{"compound": "surface reaction CH₃OH_ads → CH₃O_ads + H_ads on Mo(321) with 3.0 × 10¹⁴ cm⁻² of preadsorbed (CH₃)₃CN", "system": "lateral cell area: 1.67 nm²", "method": "rev-vdW-DF2", "remark": "this method missed its lab check on clean surfaces' barriers; the layer has a lower arrangement that the search missed; the search may have missed a lower arrangement of the layer; any barrier to entering the layer is left out", "saddle-point energy with respect to the gaseous reactant [eV]": -0.53}
{"compound": "bare Si0.5Ge0.5(100), with buckled dimers (p(2×2))", "system": "C atom (bonded to 3 H and Si; one of 3 alike) of intact adsorbed SiHMe3, coverage 0.82 per nm²", "method": "HSE06 ΔSCF on r2SCAN+rVV10 geometries", "remark": "its lab check passed, but had no case like this; one random arrangement of the alloy", "binding energy Eb of the carbon 1s level with respect to the vacuum level of the surface without adsorbates (calibrated to one measured line) [eV]": 289.46}
{"compound": "SiHOCH(CH₃)₂* → SiOCH(CH₃)₂* + H* on the Si/Ti-terminated C54-TiSi₂(131) surface (lattice parameters a < b < c)", "method": "r2SCAN+rVV10//rev-vdW-DF2", "remark": "not checked against measurements", "reaction energy E_rxn, non-interacting separate adsorbates [eV]": 0.10}
{"compound": "AlCp adsorbed on Al-terminated D023-ZrAl3(110)", "method": "detailed balance with unit sticking on optB88-vdW//rev-vdW-DF2", "remark": "the same calculation in rev-vdW-DF2 missed its lab check on binding energies", "common logarithm of the desorption rate coefficient k_des in s⁻¹ at 200 °C": -1.2, "common logarithm of the desorption rate coefficient k_des in s⁻¹ at 300 °C": 1.8, "common logarithm of the desorption rate coefficient k_des in s⁻¹ at 400 °C": 3.8}
{"compound": "β-Ga2O3", "space_group": "C2/m", "system": "Ca on Ga's site next to Cl on O's site, in its lowest form at each charge", "method": "DFT-HSE06", "remark": "not checked against measurements", "formation energy change ΔE_form of the defect in charge state 0 for a -1.5% hydrostatic change in cell volume [meV]": 372, "formation energy change ΔE_form of the defect in charge state 0 for a +1.5% hydrostatic change in cell volume [meV]": -365, "E_form(ε_biax = -2%) − E_form(ε_biax = 0), (001) plane, q = 0 [meV]": 613, "E_form(ε_biax = +2%) − E_form(ε_biax = 0), (001) plane, q = 0 [meV]": -622, "ΔE^f (q = 0, σ ∥ [100], ε = -1%) [meV]": 67, "ΔE^f (q = 0, σ ∥ [100], ε = +1%) [meV]": -69}
{"compound": "surface obtained by adding 1.2 Cl atoms per nm² to bare Pt(111)", "system": "recoil ejection of Cl from the surface, PKA: outermost Cl with 3 Cl–Pt bonds to the surface, E_PKA = 3.014 eV, direction: outward normal, cell: 0.80 nm², temperature: 0 K, one trajectory", "method": "r2SCAN molecular dynamics", "maximum restoring force on the Cl atom [eV/Å]": 1.76, "chlorine height increase Δh at peak force [angstrom]": 0.83, "polar emission angle as the Cl comes clear of the surface [degrees]": 1, "E∥ of Cl as it clears the surface [eV]": 0.00, "total kinetic energy of the slab atoms at the moment the Cl comes clear [eV]": 0.16, "largest displacement of any substrate atom when the chlorine atom breaks free of the surface [angstrom]": 0.18}
{"compound": "amorphous In-Ga-Zn-O (In:Ga:Zn = 1:3:2)", "system": "Zn atom (bonded to 4 O; 2.79 Å from the defect) at interstitial H (charge -1; as H on metal; nearest metals Ga at 1.8 Å, Zn at 1.8 Å, Zn at 2.8 Å, In at 2.9 Å and Ga at 3.1 Å)", "method": "DFT-r2SCAN", "remark": "such values missed their lab check; a learned potential made the glass; usually not the lowest form at this charge", "⁶⁷Zn quadrupolar coupling constant C_Q [MHz]": -16.4, "EFG asymmetry parameter η": 0.41}
{"compound": "H interstitial in amorphous In-Ga-Sn-O (In:Ga:Sn = 1:1:1)", "system": "average over sites", "method": "HSE06 (relaxed in HSE06)", "remark": "a learned potential made the glass; not checked against measurements; some of its traps are shallow in r2SCAN, and may ionise in a larger cell", "energy of a hydroxyl group with two neighbouring trapped electrons, referenced to the hydride (net charge -1) [eV]": -1.08}
{"compound": "α-cristobalite SiO₂(101) with a single-silanol surface concentration of 4.9 × 10¹⁴ cm⁻²", "system": "reaction O-Zr(NMe2)3* + H2S → O-Zr(NMe2)2(SH)* + HNMe2 (co-reactant's ligand exchange; following O-H* + Zr(NMe2)4 → O-Zr(NMe2)3* + HNMe2; the grafted Zr is bonded to one O and one OH of the surface), lateral cell size 1.63 nm²", "method": "r2SCAN+rVV10", "remark": "the starting surface has a lower form", "ΔZPE (adsorbed reactants → transition state) [eV]": -0.04, "zero-point energy correction to the transition-state energy relative to the separated reactants [eV]": 0.03, "ΔE_ZPE for reactant adsorption before reaction [eV]": 0.07, "ΔZPE (separated reactants → separated products) [eV]": 0.16}
{"compound": "vapor-phase reaction of CoCl₂(TMEDA) with AlH(CH₃)₂ to form CoHCl(TMEDA) and Al(CH₃)₂Cl", "system": "tmeda: tetramethylethylenediamine", "method": "PBE0-D3(BJ)//ωB97X-D3(BJ)", "remark": "not checked against measurements", "ΔH of reaction at 298 K [kJ/mol]": 10.1}
{"compound": "Si(111), with one F on each top Si atom", "system": "etch step (*Si)2SiF2 + Br2(g) → (*Si)SiBrF2 + *SiBr (Br2 breaking the Si-Si back bond; once the site has reacted with 1 F2), 1.15 nm² cell", "method": "r2SCAN+rVV10", "remark": "an adsorbed atom starts beneath the surface; its k-points omit Γ, so the gap may be too wide", "energy of the highest occupied state of the initial slab, referenced to vacuum [eV]": -6.98, "position of the slab's lowest empty level prior to reaction, with the vacuum level set to zero [eV]": -5.51}
{"compound": "transition state of the gas-phase protolysis Sn(N(CH3)2)4 + N2H4 → Sn(N(CH3)2)3(NH2NH) + HN(CH3)2", "system": "via the spin-singlet route", "method": "ωB97X-D3(BJ)", "H···N separation in the nascent bond [angstrom]": 1.25, "Mayer bond order between the bond-forming H and N atoms": 0.50}